Calculated properties

Compound; Symmetry; Theory; Result; experimental value
Ga3AlAs4; Amm2, #38; HSE06@PBE; calculated bandgap 1.39 eV; Ga0.75Al0.25As (alloy, F-43m): band gap = 1.81 eV (film, 300 K, direct, reflectivity)
Cd3Zn3S5Se; P3m1, #156; DFT-PBEsol; me* 0.12 m_e; -